Relaxed structures from a DFT study of CH4 adsorbed on chlorinated α-Al2O3(0001), with 5.1 terminal Cl and 5.1 bridging OH per nm²

They can include metastable forms and reference structures, such as a clean host or a free molecule. Learned potentials proposed many of the starting structures, and made any amorphous part.

A slab (Al56CCl14H18O84), relaxed in r2SCAN+rVV10 with the first 49 atoms held:
173
Lattice="12.5758 0 0 -6.2879 10.891 0 0 0 29" pbc="T T F"
Cl 7.958 1.451 5
Cl 3.473 2.996 5
Cl -1.035 4.543 5
Cl 7.07 6.114 5
Cl 2.557 7.667 5
Cl -1.926 9.218 5
Cl 6.163 10.778 5.001
H 1.761 1.189 6.833
H 9.84 2.751 6.829
H 5.354 4.301 6.833
H 0.86 5.86 6.831
H -3.632 7.416 6.831
H 4.453 8.972 6.831
H -0.038 10.528 6.832
Al 7.937 1.525 7.087
Al 3.446 3.079 7.087
Al -1.046 4.635 7.087
Al 7.04 6.192 7.087
Al 2.547 7.748 7.087
Al -1.944 9.303 7.087
Al 6.141 10.86 7.087
O 1.212 1.088 7.631
O 9.296 2.645 7.631
O 4.805 4.2 7.631
O 0.312 5.756 7.629
O -4.177 7.312 7.631
O 3.905 8.868 7.629
O -0.585 10.424 7.63
O 10.987 0.624 7.8
O 3.785 1.535 7.829
O 6.496 2.179 7.801
O -0.706 3.09 7.828
O 2.005 3.735 7.8
O 7.378 4.646 7.828
O -2.487 5.291 7.801
O 2.886 6.202 7.827
O 5.598 6.847 7.8
O -1.605 7.758 7.828
O 1.106 8.403 7.801
O 6.479 9.314 7.828
O -3.385 9.959 7.801
O 1.988 10.87 7.827
Al 5.338 1.126 8.641
Al 0.847 2.682 8.64
Al 8.931 4.238 8.641
Al 4.44 5.794 8.639
Al -0.051 7.349 8.64
Al -4.543 8.906 8.641
Al 3.542 10.462 8.64
Al 2.735 0.52 8.987
Al 10.819 2.077 8.985
Al 6.327 3.632 8.986
Al 1.837 5.188 8.986
Al -2.655 6.744 8.985
Al 5.429 8.3 8.986
Al 0.938 9.855 8.986
O 4.308 0.078 9.88
O 6.746 0.546 9.912
O 9.61 0.965 9.922
O -0.184 1.634 9.879
O 2.255 2.102 9.912
O 5.118 2.52 9.924
O 7.901 3.19 9.88
O 10.339 3.658 9.912
O 0.627 4.076 9.922
O 3.41 4.746 9.879
O 5.848 5.214 9.912
O 8.711 5.632 9.923
O -1.082 6.302 9.879
O 1.357 6.769 9.911
O 4.22 7.188 9.922
O 7.002 7.858 9.879
O -3.135 8.326 9.912
O -0.271 8.743 9.923
O 2.511 9.414 9.879
O 4.95 9.881 9.912
O -4.763 10.3 9.923
Al 12.562 0.004 10.736
Al 8.071 1.559 10.736
Al 3.58 3.115 10.737
Al -0.912 4.671 10.736
Al 7.173 6.227 10.736
Al 2.681 7.783 10.735
Al -1.81 9.338 10.736
Al 5.407 1.03 11.245
Al 0.916 2.585 11.244
Al 9.001 4.141 11.245
Al 4.51 5.697 11.244
Al 0.018 7.253 11.244
Al -4.474 8.809 11.245
Al 3.611 10.365 11.244
O 8.36 0.068 12.057
O 11.224 0.488 12.069
O 1.087 0.955 12.103
O 3.868 1.624 12.059
O 6.732 2.044 12.069
O 9.172 2.51 12.102
O -0.623 3.18 12.057
O 2.241 3.599 12.069
O 4.68 4.066 12.103
O 7.462 4.736 12.058
O -2.25 5.156 12.069
O 0.189 5.622 12.102
O 2.97 6.292 12.056
O 5.834 6.711 12.069
O 8.273 7.178 12.103
O -1.522 7.847 12.057
O 1.343 8.267 12.068
O 3.782 8.734 12.102
O 6.563 9.403 12.058
O -3.149 9.823 12.069
O -0.71 10.29 12.102
Al 2.659 0.513 13.002
Al 10.744 2.068 13
Al 6.253 3.624 13.001
Al 1.761 5.18 12.999
Al -2.73 6.736 13.001
Al 5.354 8.292 13
Al 0.863 9.848 13.001
Al 8.14 1.463 13.335
Al 3.648 3.019 13.337
Al -0.843 4.576 13.336
Al 7.242 6.131 13.336
Al 2.751 7.687 13.334
Al -1.741 9.243 13.335
Al -6.233 10.799 13.336
O 6.983 0.412 14.181
O 9.692 1.05 14.154
O 2.49 1.969 14.183
O 5.2 2.606 14.154
O -2 3.524 14.181
O 0.71 4.162 14.152
O 6.084 5.08 14.181
O 8.794 5.717 14.155
O 1.594 6.635 14.179
O 4.302 7.273 14.153
O -2.898 8.191 14.181
O -0.19 8.829 14.152
O 5.186 9.747 14.181
O -4.681 10.385 14.155
O -0.31 1.499 14.357
O 7.774 3.055 14.355
O 3.283 4.611 14.357
O -1.206 6.167 14.36
O 6.877 7.722 14.357
O 2.385 9.277 14.357
O -2.107 10.834 14.356
Al 5.541 1.063 14.898
Al 1.048 2.62 14.898
Al 9.133 4.174 14.897
Al 4.643 5.731 14.898
Al 0.154 7.288 14.897
Al -4.34 8.842 14.897
Al 3.744 10.398 14.898
H 11.721 1.391 15.157
H 7.233 2.946 15.156
H 2.738 4.504 15.156
H -1.752 6.059 15.158
H 6.334 7.613 15.158
H 1.844 9.165 15.159
H -2.648 10.723 15.158
Cl 5.532 1.145 16.985
Cl 1.03 2.715 16.985
Cl 9.123 4.25 16.984
Cl 4.64 5.819 16.985
Cl 0.168 7.387 16.983
Cl -4.341 8.926 16.985
Cl 3.738 10.484 16.985
H -2.513 6.828 18.825
H -1.397 5.531 19.294
C -2.075 6.297 19.666
H -2.865 5.83 20.252
H -1.524 6.998 20.29

A slab (Al56CCl14H18O84), relaxed in r2SCAN+rVV10 with the first 49 atoms held:
173
Lattice="12.5758 0 0 -6.2879 10.891 0 0 0 29" pbc="T T F"
Cl 7.958 1.451 5
Cl 3.473 2.996 5
Cl -1.035 4.543 5
Cl 7.07 6.114 5
Cl 2.557 7.667 5
Cl -1.926 9.218 5
Cl 6.163 10.778 5.001
H 1.761 1.189 6.833
H 9.84 2.751 6.829
H 5.354 4.301 6.833
H 0.86 5.86 6.831
H -3.632 7.416 6.831
H 4.453 8.972 6.831
H -0.038 10.528 6.832
Al 7.937 1.525 7.087
Al 3.446 3.079 7.087
Al -1.046 4.635 7.087
Al 7.04 6.192 7.087
Al 2.547 7.748 7.087
Al -1.944 9.303 7.087
Al 6.141 10.86 7.087
O 1.212 1.088 7.631
O 9.296 2.645 7.631
O 4.805 4.2 7.631
O 0.312 5.756 7.629
O -4.177 7.312 7.631
O 3.905 8.868 7.629
O -0.585 10.424 7.63
O 10.987 0.624 7.8
O 3.785 1.535 7.829
O 6.496 2.179 7.801
O -0.706 3.09 7.828
O 2.005 3.735 7.8
O 7.378 4.646 7.828
O -2.487 5.291 7.801
O 2.886 6.202 7.827
O 5.598 6.847 7.8
O -1.605 7.758 7.828
O 1.106 8.403 7.801
O 6.479 9.314 7.828
O -3.385 9.959 7.801
O 1.988 10.87 7.827
Al 5.338 1.126 8.641
Al 0.847 2.682 8.64
Al 8.931 4.238 8.641
Al 4.44 5.794 8.639
Al -0.051 7.349 8.64
Al -4.543 8.906 8.641
Al 3.542 10.462 8.64
Al 2.735 0.52 8.987
Al 10.819 2.076 8.985
Al 6.328 3.632 8.986
Al 1.837 5.187 8.986
Al -2.655 6.744 8.986
Al 5.43 8.3 8.986
Al 0.938 9.855 8.986
O 4.308 0.078 9.88
O 6.746 0.546 9.913
O 9.61 0.964 9.923
O -0.184 1.634 9.879
O 2.255 2.102 9.912
O 5.119 2.52 9.924
O 7.901 3.19 9.88
O 10.339 3.658 9.912
O 0.627 4.076 9.923
O 3.41 4.746 9.879
O 5.848 5.214 9.912
O 8.711 5.632 9.924
O -1.082 6.302 9.879
O 1.357 6.769 9.912
O 4.22 7.188 9.922
O 7.002 7.858 9.88
O -3.135 8.325 9.913
O -0.271 8.743 9.923
O 2.511 9.414 9.879
O 4.95 9.881 9.912
O -4.763 10.299 9.924
Al 12.562 0.004 10.737
Al 8.071 1.559 10.737
Al 3.58 3.115 10.736
Al -0.912 4.671 10.736
Al 7.173 6.227 10.737
Al 2.681 7.783 10.736
Al -1.81 9.338 10.737
Al 5.408 1.029 11.245
Al 0.916 2.586 11.245
Al 9.001 4.141 11.245
Al 4.51 5.697 11.244
Al 0.018 7.253 11.244
Al -4.473 8.809 11.245
Al 3.611 10.365 11.245
O 8.36 0.068 12.058
O 11.224 0.488 12.07
O 1.087 0.955 12.103
O 3.869 1.624 12.058
O 6.733 2.043 12.07
O 9.172 2.51 12.104
O -0.623 3.179 12.058
O 2.242 3.599 12.069
O 4.681 4.066 12.103
O 7.462 4.735 12.059
O -2.25 5.155 12.07
O 0.189 5.622 12.102
O 2.97 6.291 12.058
O 5.834 6.711 12.069
O 8.274 7.178 12.104
O -1.521 7.847 12.059
O 1.343 8.267 12.068
O 3.782 8.734 12.102
O 6.563 9.403 12.059
O -3.148 9.823 12.07
O -0.709 10.289 12.103
Al 2.66 0.512 13.001
Al 10.744 2.068 13.001
Al 6.253 3.624 13.001
Al 1.761 5.18 13.001
Al -2.73 6.736 13.002
Al 5.354 8.292 13.001
Al 0.863 9.847 13.001
Al 8.14 1.463 13.336
Al 3.649 3.019 13.336
Al -0.843 4.575 13.335
Al 7.242 6.131 13.336
Al 2.75 7.686 13.335
Al -1.741 9.242 13.337
Al -6.232 10.799 13.337
O 6.983 0.412 14.182
O 9.693 1.05 14.155
O 2.492 1.967 14.18
O 5.201 2.605 14.154
O -1.999 3.523 14.182
O 0.709 4.162 14.152
O 6.084 5.079 14.182
O 8.794 5.717 14.155
O 1.593 6.635 14.181
O 4.302 7.273 14.154
O -2.898 8.191 14.183
O -0.189 8.829 14.155
O 5.186 9.747 14.182
O -4.68 10.385 14.154
O -0.308 1.499 14.36
O 7.775 3.054 14.359
O 3.283 4.61 14.359
O -1.208 6.166 14.357
O 6.876 7.722 14.358
O 2.383 9.277 14.353
O -2.106 10.834 14.358
Al 5.542 1.063 14.899
Al 1.052 2.621 14.898
Al 9.134 4.175 14.898
Al 4.643 5.731 14.898
Al 0.151 7.286 14.898
Al -4.34 8.843 14.899
Al 3.743 10.396 14.897
H 11.722 1.391 15.159
H 7.231 2.945 15.159
H 2.742 4.498 15.16
H -1.75 6.056 15.158
H 6.333 7.613 15.158
H 1.843 9.169 15.156
H -2.65 10.725 15.158
Cl 5.537 1.15 16.985
Cl 1.064 2.721 16.983
Cl 9.13 4.259 16.986
Cl 4.64 5.818 16.985
Cl 0.142 7.367 16.985
Cl -4.349 8.93 16.986
Cl 3.721 10.468 16.984
H 10.85 2.257 18.768
H 11.974 0.994 19.314
C 11.293 1.778 19.639
H -0.734 2.519 20.217
H 10.507 1.345 20.253

A slab (Al56CCl14H18O84), relaxed in r2SCAN+rVV10 with the first 49 atoms held:
173
Lattice="12.5758 0 0 -6.2879 10.891 0 0 0 29" pbc="T T F"
Cl 7.958 1.451 5
Cl 3.473 2.996 5
Cl -1.035 4.543 5
Cl 7.07 6.114 5
Cl 2.557 7.667 5
Cl -1.926 9.218 5
Cl 6.163 10.778 5.001
H 1.761 1.189 6.833
H 9.84 2.751 6.829
H 5.354 4.301 6.833
H 0.86 5.86 6.831
H -3.632 7.416 6.831
H 4.453 8.972 6.831
H -0.038 10.528 6.832
Al 7.937 1.525 7.087
Al 3.446 3.079 7.087
Al -1.046 4.635 7.087
Al 7.04 6.192 7.087
Al 2.547 7.748 7.087
Al -1.944 9.303 7.087
Al 6.141 10.86 7.087
O 1.212 1.088 7.631
O 9.296 2.645 7.631
O 4.805 4.2 7.631
O 0.312 5.756 7.629
O -4.177 7.312 7.631
O 3.905 8.868 7.629
O -0.585 10.424 7.63
O 10.987 0.624 7.8
O 3.785 1.535 7.829
O 6.496 2.179 7.801
O -0.706 3.09 7.828
O 2.005 3.735 7.8
O 7.378 4.646 7.828
O -2.487 5.291 7.801
O 2.886 6.202 7.827
O 5.598 6.847 7.8
O -1.605 7.758 7.828
O 1.106 8.403 7.801
O 6.479 9.314 7.828
O -3.385 9.959 7.801
O 1.988 10.87 7.827
Al 5.338 1.126 8.641
Al 0.847 2.682 8.64
Al 8.931 4.238 8.641
Al 4.44 5.794 8.639
Al -0.051 7.349 8.64
Al -4.543 8.906 8.641
Al 3.542 10.462 8.64
Al 2.735 0.52 8.987
Al 10.819 2.076 8.985
Al 6.328 3.632 8.986
Al 1.837 5.188 8.986
Al -2.655 6.744 8.986
Al 5.429 8.3 8.986
Al 0.938 9.855 8.986
O 4.308 0.078 9.88
O 6.746 0.546 9.912
O 9.61 0.964 9.923
O -0.184 1.634 9.879
O 2.255 2.102 9.912
O 5.119 2.52 9.924
O 7.901 3.19 9.88
O 10.339 3.658 9.912
O 0.627 4.076 9.923
O 3.41 4.746 9.879
O 5.848 5.214 9.912
O 8.711 5.632 9.923
O -1.082 6.302 9.879
O 1.357 6.769 9.912
O 4.22 7.188 9.922
O 7.002 7.858 9.879
O -3.135 8.325 9.912
O -0.271 8.743 9.923
O 2.511 9.414 9.879
O 4.95 9.881 9.912
O -4.763 10.299 9.923
Al 12.562 0.003 10.737
Al 8.071 1.559 10.736
Al 3.58 3.115 10.737
Al -0.912 4.671 10.736
Al 7.173 6.227 10.736
Al 2.682 7.783 10.736
Al -1.81 9.338 10.736
Al 5.408 1.03 11.245
Al 0.916 2.585 11.245
Al 9.001 4.141 11.245
Al 4.509 5.697 11.244
Al 0.018 7.253 11.244
Al -4.473 8.809 11.245
Al 3.611 10.365 11.245
O 8.36 0.068 12.058
O 11.224 0.488 12.069
O 1.087 0.955 12.103
O 3.869 1.624 12.059
O 6.733 2.043 12.07
O 9.172 2.51 12.103
O -0.623 3.18 12.058
O 2.241 3.599 12.069
O 4.68 4.066 12.103
O 7.461 4.735 12.058
O -2.25 5.155 12.069
O 0.189 5.622 12.102
O 2.97 6.292 12.057
O 5.834 6.711 12.069
O 8.273 7.178 12.103
O -1.521 7.847 12.058
O 1.343 8.267 12.069
O 3.782 8.734 12.103
O 6.563 9.403 12.058
O -3.148 9.823 12.069
O -0.709 10.29 12.103
Al 2.659 0.512 13.002
Al 10.744 2.068 13.001
Al 6.252 3.624 13.001
Al 1.761 5.18 13
Al -2.73 6.736 13.001
Al 5.354 8.291 13.001
Al 0.863 9.848 13.001
Al 8.14 1.463 13.336
Al 3.649 3.019 13.336
Al -0.843 4.575 13.335
Al 7.242 6.131 13.336
Al 2.751 7.687 13.336
Al -1.741 9.242 13.336
Al -6.232 10.798 13.336
O 6.983 0.412 14.183
O 9.692 1.05 14.155
O 2.491 1.968 14.182
O 5.201 2.606 14.155
O -2 3.524 14.182
O 0.709 4.162 14.153
O 6.084 5.079 14.182
O 8.794 5.718 14.154
O 1.593 6.636 14.181
O 4.302 7.273 14.154
O -2.898 8.191 14.181
O -0.189 8.829 14.154
O 5.186 9.747 14.181
O -4.68 10.384 14.155
O -0.31 1.499 14.358
O 7.774 3.055 14.357
O 3.283 4.61 14.357
O -1.208 6.166 14.357
O 6.875 7.722 14.355
O 2.385 9.278 14.358
O -2.107 10.834 14.357
Al 5.54 1.063 14.898
Al 1.049 2.62 14.898
Al 9.134 4.175 14.898
Al 4.643 5.731 14.898
Al 0.152 7.287 14.898
Al -4.34 8.841 14.897
Al 3.745 10.399 14.898
H 11.723 1.389 15.158
H 7.231 2.947 15.157
H 2.74 4.501 15.158
H -1.751 6.058 15.158
H 6.334 7.613 15.157
H 1.842 9.168 15.158
H -2.65 10.724 15.158
Cl 5.53 1.145 16.986
Cl 1.043 2.712 16.984
Cl 9.126 4.259 16.985
Cl 4.636 5.815 16.985
Cl 0.146 7.374 16.985
Cl -4.349 8.918 16.984
Cl 3.746 10.486 16.985
H 2.926 0.687 18.871
H 1.266 0.264 19.334
C 2.282 0.397 19.699
H -3.648 10.354 20.126
H 2.298 1.175 20.459

A slab (Al56CCl14H18O84), relaxed in r2SCAN+rVV10 with the first 49 atoms held:
173
Lattice="12.5758 0 0 -6.2879 10.891 0 0 0 29" pbc="T T F"
Cl 7.958 1.451 5
Cl 3.473 2.996 5
Cl -1.035 4.543 5
Cl 7.07 6.114 5
Cl 2.557 7.667 5
Cl -1.926 9.218 5
Cl 6.163 10.778 5.001
H 1.761 1.189 6.833
H 9.84 2.751 6.829
H 5.354 4.301 6.833
H 0.86 5.86 6.831
H -3.632 7.416 6.831
H 4.453 8.972 6.831
H -0.038 10.528 6.832
Al 7.937 1.525 7.087
Al 3.446 3.079 7.087
Al -1.046 4.635 7.087
Al 7.04 6.192 7.087
Al 2.547 7.748 7.087
Al -1.944 9.303 7.087
Al 6.141 10.86 7.087
O 1.212 1.088 7.631
O 9.296 2.645 7.631
O 4.805 4.2 7.631
O 0.312 5.756 7.629
O -4.177 7.312 7.631
O 3.905 8.868 7.629
O -0.585 10.424 7.63
O 10.987 0.624 7.8
O 3.785 1.535 7.829
O 6.496 2.179 7.801
O -0.706 3.09 7.828
O 2.005 3.735 7.8
O 7.378 4.646 7.828
O -2.487 5.291 7.801
O 2.886 6.202 7.827
O 5.598 6.847 7.8
O -1.605 7.758 7.828
O 1.106 8.403 7.801
O 6.479 9.314 7.828
O -3.385 9.959 7.801
O 1.988 10.87 7.827
Al 5.338 1.126 8.641
Al 0.847 2.682 8.64
Al 8.931 4.238 8.641
Al 4.44 5.794 8.639
Al -0.051 7.349 8.64
Al -4.543 8.906 8.641
Al 3.542 10.462 8.64
Al 2.735 0.52 8.987
Al 10.819 2.077 8.985
Al 6.328 3.632 8.986
Al 1.837 5.188 8.986
Al -2.655 6.744 8.986
Al 5.429 8.3 8.986
Al 0.938 9.855 8.986
O 4.308 0.078 9.88
O 6.746 0.546 9.912
O 9.61 0.964 9.923
O -0.184 1.634 9.879
O 2.255 2.102 9.912
O 5.118 2.52 9.923
O 7.901 3.19 9.88
O 10.339 3.658 9.912
O 0.627 4.076 9.923
O 3.41 4.746 9.879
O 5.848 5.214 9.912
O 8.711 5.632 9.923
O -1.082 6.302 9.879
O 1.357 6.769 9.912
O 4.22 7.188 9.922
O 7.002 7.858 9.879
O -3.135 8.325 9.913
O -0.271 8.743 9.923
O 2.511 9.414 9.879
O 4.95 9.881 9.912
O -4.763 10.299 9.923
Al 12.562 0.003 10.736
Al 8.071 1.559 10.736
Al 3.58 3.115 10.736
Al -0.912 4.671 10.736
Al 7.173 6.227 10.737
Al 2.681 7.783 10.736
Al -1.81 9.338 10.737
Al 5.408 1.03 11.245
Al 0.916 2.586 11.245
Al 9.001 4.141 11.245
Al 4.509 5.697 11.244
Al 0.018 7.253 11.244
Al -4.473 8.809 11.245
Al 3.611 10.365 11.244
O 8.36 0.068 12.058
O 11.224 0.488 12.069
O 1.087 0.955 12.103
O 3.868 1.624 12.058
O 6.733 2.044 12.069
O 9.172 2.511 12.103
O -0.623 3.18 12.058
O 2.241 3.6 12.069
O 4.68 4.067 12.102
O 7.461 4.736 12.059
O -2.25 5.155 12.069
O 0.189 5.622 12.102
O 2.97 6.292 12.057
O 5.834 6.711 12.069
O 8.273 7.178 12.103
O -1.521 7.847 12.058
O 1.343 8.267 12.069
O 3.782 8.734 12.102
O 6.563 9.403 12.058
O -3.148 9.823 12.07
O -0.709 10.29 12.103
Al 2.659 0.513 13.001
Al 10.744 2.068 13.001
Al 6.252 3.624 13.001
Al 1.761 5.18 13.001
Al -2.73 6.736 13.001
Al 5.354 8.292 13.001
Al 0.863 9.848 13.001
Al 8.14 1.463 13.336
Al 3.648 3.02 13.336
Al -0.843 4.575 13.336
Al 7.242 6.131 13.336
Al 2.75 7.687 13.335
Al -1.741 9.242 13.336
Al -6.232 10.799 13.336
O 6.982 0.412 14.182
O 9.692 1.05 14.154
O 2.491 1.968 14.182
O 5.2 2.606 14.153
O -2 3.524 14.181
O 0.709 4.162 14.154
O 6.084 5.08 14.182
O 8.794 5.717 14.155
O 1.593 6.635 14.181
O 4.302 7.274 14.154
O -2.898 8.191 14.181
O -0.189 8.829 14.154
O 5.186 9.747 14.181
O -4.68 10.385 14.154
O -0.31 1.498 14.357
O 7.774 3.054 14.357
O 3.283 4.611 14.357
O -1.208 6.166 14.357
O 6.876 7.722 14.358
O 2.385 9.278 14.356
O -2.106 10.834 14.358
Al 5.541 1.064 14.897
Al 1.049 2.619 14.898
Al 9.134 4.174 14.898
Al 4.642 5.731 14.898
Al 0.151 7.286 14.898
Al -4.34 8.843 14.898
Al 3.744 10.398 14.897
H 11.723 1.389 15.158
H 7.233 2.943 15.159
H 2.739 4.502 15.158
H -1.751 6.057 15.158
H 6.332 7.614 15.158
H 1.842 9.17 15.157
H -2.649 10.725 15.159
Cl 5.538 1.155 16.984
Cl 1.043 2.703 16.985
Cl 9.126 4.255 16.985
Cl 4.636 5.818 16.985
Cl 0.144 7.37 16.984
Cl -4.341 8.93 16.985
Cl 3.734 10.484 16.984
H 0.205 9.812 19.21
H 1.845 9.142 19.33
H 1.58 10.885 19.544
C 1.163 9.895 19.719
H 1.024 9.743 20.787
